Calculations on BaBiAlO4 in P21/m with r2SCAN meta-GGA yield an avg. Bader vol. (Ba) of 25.5 Å^3, an avg. Bader vol. (Bi) of 23.5 Å^3, an avg. Bader vol. (Al) of 3.5 Å^3 and an avg. Bader vol. (O) of 17.4 Å^3. With r2SCAN+rVV10, we obtain for rhombohedral K₄Pu₃ZrS₈ in No. 166 an avg. Bader vol. (K) of 20.7 Å^3, an avg. Bader vol. (Pu) of 21.0 Å^3, an avg. Bader vol. (Zr) of 13.5 Å^3 and an avg. Bader vol. (S) of 31.6 Å^3.